DFT results

- SrYMg4Pt2 intermetallic (Amm2, No. 38): hybrid DFT (HSE06) computed electronic band gap 0.00 eV
- lanthanum bismuth indium oxide LaBiIn2O6 (Pmn21, No. 31): hybrid DFT (HSE06) computed electronic band gap 4.05 eV
- Nb11W (Immm), at 20 GPa: r2SCAN-L computed electronic band gap 0.00 eV
- Sc2CoGa intermetallic (P4/mmm, No. 123): WC computed electronic band gap 0.00 eV
- Co3CuAl4 intermetallic (Pmmm, No. 47), in the unit cell of Rh3CuAl4: MS-PBEl computed electronic band gap 0.00 eV
- Ti5Pt3Ni2Ge5 (C2), at 5 GPa: hybrid DFT (HSE06) computed electronic band gap 1.08 eV
- SbTe (Fm-3m, No. 225), in the unit cell of AsTe: hybrid DFT (HSE06) computed electronic band gap 0.00 eV
- Ca4MgTe5 (R-3m), at 1.5 GPa: SOGGA computed electronic band gap 1.33 eV
- ZrCuAl intermetallic (Imma, No. 74), in the unit cell of TiCuAl: hybrid DFT (HSE06) computed electronic band gap 0.00 eV
- C17H22B10 (P-1), at 0.5 GPa: r2SCAN+D3(BJ) computed electronic band gap 2.04 eV
- L12 FePt3: SCAN (remark: not the ground state) computed electronic band gap 0.00 eV
- Li7BiO6 (R3): DFT (PBEsol) computed electronic band gap 2.08 eV
- C4H10N4Se2 (P-1), at 4 GPa: RS-DDH computed electronic band gap 4.65 eV
- 2H-YCuO2 (P63/mmc): hybrid DFT (HSE06) computed electronic band gap 4.00 eV [measured: YCuO2 (phase not stated): optical gap 3.5 eV]
- cobalt germanide CoGe4 (P3121, No. 152), in the unit cell of RuGe4: r2SCAN+rVV10 computed electronic band gap 0.00 eV
- potassium manganese chloride K3MnCl5 (I4/mcm, No. 140), nonmagnetic calculation: DFT (LDA) computed electronic band gap 0.00 eV